Computed values

monoclinic SnGeSi₆O₁₆ (#5)
functional: PBE+D3(BJ)
remark: doubtful
hole conductivity effective mass (directional harmonic mean): 2.957 mₑ

Pt (Fm-3m), neutral H interstitial, 27-atom cell, from the pure elements
functional: DFT-PBE
defect formation energy: 0.64 eV

cubic SnSi₇C₈ (#216), neutral point defect v_C (next to 3 Si and 1 Sn), 32-atom simulation cell, with respect to the elemental phases
functional: DFT-PBE
remark: doubtful: it includes the strain energy of another functional's geometry
defect formation energy: 2.03 eV

CuPt-ordered In₂PAs (#160)
functional: PBE+D3(BJ)
remark: doubtful: so small a gap may close between the k-points
computed energy gap: 0.07 eV

trigonal Al₂InP₂As (#156), point defect Se_P (next to 3 Al and 1 In), dopant: Se, 25%
functional: DFT-PBEsol
a: 4.054 Å
c: 10.01 Å
⟨dNN⟩ (dopant site, 4-fold coordination): 2.593 Å
lattice volume change on a per-atom basis: 3.886 %

triclinic Sn₂Hf₂Te₃SSe₄ (#1)
functional: DFT-r2SCAN
average nearest-neighbor distance around Te (CN = 2): 2.747 Å

rhombohedral AlMg(11-20) (#166), 9.1 Å thick film
functional: DFT (LDA)
electron work function: 3.70 eV

YSc3InN5 (Cm), neutral N vacancy (next to 4 Sc and 2 Y), 30-atom cell
functional: DFT-PBEsol
mean outward relaxation of the nearest neighbours around the defect: 0.086 Å
maximum change in position of a host atom: 0.127 Å

tetragonal Mo₂PbCaO₈ (#82)
functional: DFT-PBEsol
c13: 52.18 GPa
c33: 106.4 GPa
c44: 27.79 GPa
VRH Poisson's ratio: 0.324

Heusler AlMn₂V(110), 10.1 Å thick film
functional: DFT-PBE
remark: doubtful
electron work function: 4.78 eV

orthorhombic InAl₃As₂Sb₂ (#42)
functional: DFT (LDA)
hole conductivity effective mass (directional harmonic mean): 0.139 mₑ
alloy formation enthalpy from the P-4m2 parent compounds In₂AsSb and Al₂AsSb: 1.289 meV/atom

SnIn, (010)-oriented film, ≈10-Å-thick layer, film plane {110} in the underlying cubic frame, outermost In exchanged for Tl
functional: PBE+D3
remark: doubtful
electronic DOS in a window of about ±0.2 eV centered on the Fermi energy: 0.541 states/eV per atom

CuSnP2 (I-42d)
functional: DFT (LDA)
electronic DOS in a window of about ±0.2 eV centered on the Fermi energy: 0.512 states/eV per atom

Pb2SnS2Se (P3m1), (11-20) surface, 6.4 Å film
functional: WC
remark: doubtful: it includes the strain energy of another functional's geometry
specific surface energy: 0.57 J m-2

tetragonal Hf₂N₂O(101) (#139), 3.7 Å thick film
functional: HSE06@PBE
electron affinity (EA): 1.95 eV

trigonal Al₅GaAs₆ (#156), point defect In_Al (site 4 of 5), 1 of 15 replaced
functional: SevenNet-0+D3(BJ) (machine-learned potential)
energy of substitution: 0.54 eV

triclinic WVLi₂O₄ (#2)
functional: DFT-r2SCAN
V/N: 8.6 A^3/atom

rhombohedral NbZrCN (#160), point defect B_C, dopant: B, 14.3%
functional: DFT-PBE
electronic DOS in a window of about ±0.4 eV centered on the Fermi energy: 0.317 states/eV per atom

monoclinic Ga₂Al₂NAs₃ (#5)
functional: rev-vdW-DF2
me*: 0.06 mₑ

AlSc₂N₃, (10-10)-oriented film, ≈8-Å-thick layer, film plane {211} in the underlying cubic frame, outermost Sc exchanged for Lu
functional: DFT-HSE06
electron affinity (EA): 2.69 eV

trigonal LiIO₃ (#143), point defect Si_I, 1 of 6 replaced
functional: DFT (LDA)
remark: doubtful: it includes the strain energy of another functional's geometry
energy of substitution: -4.26 eV

orthorhombic Ga₃PAs₂ (#44)
functional: PBE0@PBE
computed energy gap: 2.03 eV

3R-MoTe₂, two-dimensional crystal, 3-layer stack
functional: DFT (LDA)
remark: doubtful
ionization energy: 4.91 eV
observed: MoTe2 (P63/mmc): ionisation energy 4.9 eV ((0001) face, photoemission)

Tl2Ga2TeSe3 (Fmm2)
functional: SevenNet-l3i5 (machine-learned potential)
V/N: 29.1 A^3/atom